First-principles data

With optB86b-vdW on r²SCAN geometries, we obtain for vacancy-assisted titanium migration in hexagonal TaN in P-62m, no. 189 (substituting for Ta, as a complex with a vacant Ta site) (remark: not checked against measurements; may not be converged with the cell's size) a binding energy of the solute–vacancy pair (positive values mean binding) of -0.19 eV.
Calculations on vacancy-assisted nickel migration in hexagonal MoP in P-6m2, no. 187 (substituting for Mo, as a complex with a vacant Mo site) with optB86b-vdW on r²SCAN geometries (remark: not checked against measurements) yield a binding energy of the solute–vacancy pair (positive values mean binding) of 0.11 eV.
With PBEsol on r²SCAN geometries, we obtain for vacancy-assisted rhodium migration in cubic HfN in Fm-3m, no. 225 (substituting for N, as a complex with a vacant N site) (remark: not checked against measurements) a binding energy of the solute–vacancy pair (positive values mean binding) of 0.05 eV.
With optB86b-vdW on r²SCAN geometries, we obtain for vacancy-assisted iridium migration in orthorhombic RhSi in Pnma, no. 62 (Rh-site species + V_Rh pair, cell setting with b < a < c) (remark: not checked against measurements) a binding energy of the solute–vacancy pair (positive values mean binding) of 0.14 eV.
With DFT (r2SCAN), we obtain for vacancy-assisted calcium migration in cubic TaC in Fm-3m, no. 225 (substituting for Ta, as a complex with a vacant Ta site) (remark: not checked against measurements) a binding energy of the solute–vacancy pair (positive values mean binding) of -0.11 eV.
Calculations on vacancy-assisted cadmium migration in cubic NbC in Fm-3m, no. 225 (substituting for Nb, as a complex with a vacant Nb site) with PBEsol on r²SCAN geometries (remark: not checked against measurements; the ideal crystal is unstable in this method) yield a binding energy of the solute–vacancy pair (positive values mean binding) of -0.03 eV.
With optB86b-vdW on r²SCAN geometries, we obtain for vacancy-assisted hafnium migration in hexagonal NbB2 in P6/mmm, no. 191 (substituting for Nb, as a complex with a vacant Nb site) (remark: not checked against measurements) a binding energy of the solute–vacancy pair (positive values mean binding) of 0.02 eV.
Calculations on vacancy-assisted bismuth migration in trigonal Ta2N in P-31m, no. 162 (substituting for Ta, as a complex with a vacant Ta site) with RPBE on r²SCAN geometries (remark: not checked against measurements; the host rearranges differently round the pair and the lone vacancy) yield a binding energy of the solute–vacancy pair (positive values mean binding) of 1.55 eV.
Calculations on Al migration by the vacancy mechanism in HfB2 in P6/mmm (on Hf's site, paired with a vacancy of Hf) with DFT (r2SCAN) (remark: not checked against measurements; may not be converged with the cell's size) yield a binding energy of the solute–vacancy pair (positive values mean binding) of -0.02 eV.
With DFT (r2SCAN), we obtain for Os migration by the vacancy mechanism in VN in P-6m2 (on V's site, paired with a vacancy of V) (remark: not checked against measurements) a binding energy of the solute–vacancy pair (positive values mean binding) of 0.71 eV.
With RPBE on r²SCAN geometries, we obtain for Bi migration by the vacancy mechanism in TiSi in Pnma (on Si's site, paired with a vacancy of Si, axes b < c < a) (remark: not checked against measurements) a binding energy of the solute–vacancy pair (positive values mean binding) of 1.26 eV.
Calculations on In migration by the vacancy mechanism in MoSi2 in I4/mmm (on Si's site, paired with a vacancy of Si) with DFT (r2SCAN) (remark: not checked against measurements; may not be converged with the cell's size) yield a binding energy of the solute–vacancy pair (positive values mean binding) of 0.20 eV.